Calculated properties

formula; case; theory; remark; result
amorphous Al2O3 film surface with an areal OH density of 7.2/nm²; reaction ZnEt2 → ZnEt* + Et* (ZnEt2 = diethylzinc), supercell area of 1.11 nm²; r²SCAN+rVV10; "one patch of a glass that a learned potential made; other bonds change too; the product is barely a minimum; the slab has a lower form"; "d_Zn-O (new bond, product state) 2.12 angstrom; d_C-Al (new bond, product state) 2.04 angstrom"
β-phase Ga2O3(010) surface after hydroxylation, with areal densities of 5.8 nm⁻² for terminal OH and 5.8 nm⁻² for bridging OH; reaction O-H* + ZnCl2 → O-ZnCl* + HCl (first ligand exchange), surface supercell of 1.37 nm²; r²SCAN+rVV10; -; r(Zn-O), bond formed, in the product geometry 1.91 angstrom